Simulation summary

Crystal & System & Theory & Remark & ⟨ECoN⟩ of Si & Average Si bond length [Å] & Average q$_{Bader}$(Si) [e] & Average change in bond vectors far from the dopants [Å] \\
\hline
a free-standing (111) film of 6 cation layers cut from polar orthorhombic (Pca21) HfO2 & polar axis c, 1×2 cell, with 2 × (OH⁻ added on the positive face and H⁺ added on the negative face), doped with 1 Si for Hf per 90 Å² cell, dopants in the outermost cation layer at the polarization's negative face & r2SCAN+rVV10 & not checked against measurements & 4.0 & 1.652 & 3.19 & 0.00 \\